SnZn2SeS2 [C2/m], on the lattice of SnNi2SeS2; r2SCAN-L; density of states within about 0.4 eV of the Fermi level: 0.147 states/eV per atom
FeRuZn6 [Cmcm], +2.25% shear strain between [010] and [001]; DFT-r2SCAN; density of states within about 0.4 eV of the Fermi level: 0.276 states/eV per atom; largest spin moment on one atom: 2.484 μB; energy relative to the unstrained cell: 1.832 meV/atom; shear stress: 1.956 GPa
Ni3Sn2In [Cmcm]; SCAN; density of states within about 0.4 eV of the Fermi level: 0.483 states/eV per atom
Re2Ti2S3Te5 [P3m1]; OFR2; density of states within about 0.4 eV of the Fermi level: 0.662 states/eV per atom
cubic V4GaS8, +1.5% biaxial strain in the (001) plane; WC; density of states within about 0.4 eV of the Fermi level: 0.669 states/eV per atom
Sc3SnO2 [P63/mmc], on the lattice of Sc3SnN2; DFT-r2SCAN; density of states within about 0.4 eV of the Fermi level: 0.477 states/eV per atom; shear modulus (Hill average): 74.91 GPa; Young's modulus (Hill average): 185.7 GPa; elastic constant C11: 214.6 GPa; elastic constant C12: 59.38 GPa; elastic constant C13: 78.90 GPa
BaSr3Ce2O6 [C2]; DFT-PBEsol (remark: doubtful); density of states within about 0.4 eV of the Fermi level: 1.148 states/eV per atom
WMo2NbO8 [P2/m]; DFT (LDA); density of states within about 0.4 eV of the Fermi level: 0.432 states/eV per atom